Calculated properties

tetragonal CuSb2Sm (P4/nmm) | r2SCAN meta-GGA | average interband dielectric loss factor ε″ over the 800–2500 nm band 17
hexagonal K3O7Si2Sm (P63/mcm) | r2SCAN meta-GGA | V/N 16.1 Å^3/atom
Mg14MnBi (P-6m2) | r2SCAN meta-GGA | magnetic moment 0.00 μB/atom
orthorhombic N4Pu2U (Pbam) | r2SCAN meta-GGA | uranium site moment 0.46 μ_B | plutonium site moment 4.11 μ_B
orthorhombic ordered Zr0.5Ti0.5Ni (Amm2) | r2SCAN meta-GGA | orbital-resolved DOS at E_F for Zr 4d (eV⁻¹ per Zr atom) 0.51 | orbital-resolved DOS at E_F for Ti 3d (eV⁻¹ per Ti atom) 0.74 | orbital-resolved DOS at E_F for Ni 3d (eV⁻¹ per Ni atom) 0.22
cubic AlHfRh2 (Fm-3m) | r2SCAN meta-GGA | wavelength of the reflectance dip 490 nm | reflectance at the local minimum of the reflection spectrum 29 %
monoclinic Ba6Co3Cu6O22Y3 (P2/m) | r2SCAN+U | distance between the nearest cobalt and oxygen atoms 1.78 Å | distance between the nearest copper and oxygen atoms 1.94 Å | distance between the nearest yttrium and oxygen atoms 2.39 Å | distance between the nearest barium and oxygen atoms 2.71 Å
monoclinic CaHgI4 (P2/m) | r2SCAN+rVV10 | in-plane m_e* 0.46 m_e | n-type DOS effective mass 1.1 m_e | N_c at 300 K 2.7e+19 cm^-3 | energy distance from the lowest conduction band to the next 2.86 eV | m_h* 1.3 m_e | hole eff. mass (in-plane) 1.0 m_e
orthorhombic BiFI2 (Immm) | r2SCAN+rVV10 | enthalpy of formation -1.16 eV atom⁻¹
monoclinic CoPtTi2 (P2/m) | r2SCAN meta-GGA | elastic constant C11 287 GPa | elastic constant C12 129 GPa | elastic constant C13 147 GPa | elastic constant C22 235 GPa | elastic constant C23 107 GPa | elastic constant C33 259 GPa
rhombohedral Mg2PdZn3 (R-3m) | r2SCAN meta-GGA | orbital-resolved DOS at E_F for Pd 4d (eV⁻¹ per Pd atom) 0.14 | orbital-resolved DOS at E_F for Zn 3d (eV⁻¹ per Zn atom) 0.005
Mg3Ga2 (P4/mbm) | r2SCAN meta-GGA | density of states at the Fermi level 0.36 per eV per atom
hexagonal Au2In3La3 (P-62m) | r2SCAN meta-GGA | absolute value of the nuclear quadrupole coupling constant of indium 172 MHz | highest In NQR frequency 28.6 MHz
tetragonal GdIr2Si2 (P4/nmm) | r2SCAN meta-GGA | enthalpy of formation -1.12 eV atom⁻¹
monoclinic Ba4RhSb (C2/c) | r2SCAN meta-GGA | average Bader charge of Ba 0.93 e | average Bader charge of Rh -1.79 e | average Bader charge of Sb -1.94 e
orthorhombic Au2Rh2Y5 (Cmce) | r2SCAN meta-GGA | hyperbolic spectral bandwidth Δ(ħω) 0.00 eV | average interband dielectric loss factor ε″ over the 800–2500 nm band 38
Cs3Pb2I3Br4 (Immm) | r2SCAN+SOC | SOC-induced valence-band spin splitting 0.00 meV | spin-splitting coefficient α_VB 0.00 eV Å | conduction band spin-splitting energy 0.00 meV | conduction-band spin-splitting constant α 0.00 eV Å
tetragonal Pd9SbSn2 (P4/mmm) | r2SCAN meta-GGA | density of states at the Fermi level 0.30 per eV per atom
monoclinic tetralithium pyrophosphate (Li4P2O7) (C2/c) | r2SCAN+SOC | SOC-induced valence-band spin splitting 0.00 meV | spin-splitting coefficient α_VB 0.00 eV Å | conduction band spin-splitting energy 0.00 meV | conduction-band spin-splitting constant α 0.00 eV Å
monoclinic Ag6FSe2 (C2/m) | r2SCAN meta-GGA | optical dielectric constant (real part, 633 nm) 8.3 | ε_2 at 633 nm 10
LaPd10Pt2 (Fmmm) | r2SCAN meta-GGA | interband ε_2 at 3 eV 13 | interband ε_2 at 5 eV 5.4
Ni6InTe2 (I4mm) | r2SCAN meta-GGA | normalized volume derivative of the magnetic moment, (V/M)(dM/dV) 7.38 | B 119 GPa
tetragonal InPt2Y2 (P4/mbm) | r2SCAN meta-GGA | V_zz(Y) 6.06 ×10²¹ V/m² | Y-site field-gradient asymmetry parameter 0.18 | V_zz(In) 7.69 ×10²¹ V/m² | In-site field-gradient asymmetry parameter 0.00 | absolute value of the nuclear quadrupole coupling constant of indium 144 MHz | highest In NQR frequency 23.9 MHz
Sr2Au3Ga4Sb (P-4m2) | r2SCAN meta-GGA | product of resistivity and electron mean free path along the least favourable axis 47.8 ×10⁻¹⁶ Ω m²